First-principles data

Q: What does MACE-MPA-0 (machine-learned potential) give for a (110) slab of cubic VW in Fd-3m, #227 (slab thickness = 8.7 Å)?
A: The E_surf is 3.03 J m⁻².

Q: What does DFT (r2SCAN) give for a (001) slab of orthorhombic NbPtGe in Pnma, #62 (slab thickness = 15.0 Å)?
A: The E_surf is 1.86 J m⁻².

Q: What does DFT (LDA) give for the (100) surface of RuFeIr3 in C2/m (9.7 Å film) (remark: doubtful: it includes the strain energy of another functional's geometry)?
A: The E_surf is 3.80 J m⁻².

Task: estimate the DFT (PBEsol) result for a (010) slab of orthorhombic Cd3Se2Te in Fdd2, #43 (slab thickness = 13.2 Å).
Answer: E_surf 0.29 J m⁻²

Q: What does GAM give for a (10-10) slab of hexagonal Y3NiAl3Ge2 in P-62m, #189 (slab thickness = 11.9 Å)?
A: The E_surf is 1.31 J m⁻².

Q: What does DFT (PBEsol) give for a (0001) slab of trigonal Pt2AuAg3 in P-3m1, #164 (slab thickness = 7.1 Å)?
A: The E_surf is 1.15 J m⁻².

Q: What does HSEsol give for a (001) slab of monoclinic CoCu2Al8 in C2/m, #12 (slab thickness = 5.0 Å) (remark: doubtful: it includes the strain energy of another functional's geometry)?
A: The E_surf is 1.17 J m⁻².

Task: estimate the optB86b-vdW result for a (10-10) slab of hexagonal PdAu3 in P63/mmc, #194 (slab thickness = 9.8 Å) (remark: doubtful: it includes the strain energy of another functional's geometry).
Answer: E_surf 1.27 J m⁻²

Task: estimate the DFT (r2SCAN) result for the (10-10) surface of HfZrSn in P-62m (6.7 Å film).
Answer: E_surf 1.94 J m⁻²

Task: estimate the DFT (PBEsol) result for a (10-11) slab of rhombohedral TaW2Mo2 in R-3m, #166 (slab thickness = 11.2 Å).
Answer: E_surf 3.92 J m⁻²

Task: estimate the DFT (r2SCAN) result for a (101) slab of tetragonal MgTi in P4/nmm, #129 (slab thickness = 8.2 Å).
Answer: E_surf 1.48 J m⁻²

Task: estimate the SCAN+rVV10 result for a (110) slab of tetragonal Y3PdCu2 in P4/mmm, #123 (slab thickness = 9.7 Å) (remark: doubtful: it includes the strain energy of another functional's geometry).
Answer: E_surf 1.28 J m⁻²

Q: What does DFT (r2SCAN) give for a (110) slab of tetragonal ZrPdIn2 in P4/mmm, #123 (slab thickness = 4.5 Å)?
A: The E_surf is 1.19 J m⁻².

Q: What does LDA (VWN) give for a (100) slab of monoclinic Sr2Ag2Ge in C2/c, #15 (slab thickness = 9.8 Å) (remark: doubtful: it includes the strain energy of another functional's geometry)?
A: The E_surf is 0.81 J m⁻².

Task: estimate the hybrid DFT (HSE06) result for a (11-20) slab of rhombohedral Hf3ZrC2N2 in R3m, #160 (slab thickness = 8.1 Å) (remark: doubtful: it includes the strain energy of another functional's geometry).
Answer: E_surf 3.39 J m⁻²

Task: estimate the DFT (r2SCAN) result for a (001) slab of tetragonal RhCo in I41/amd, #141 (slab thickness = 12.9 Å) (remark: doubtful).
Answer: E_surf 2.26 J m⁻²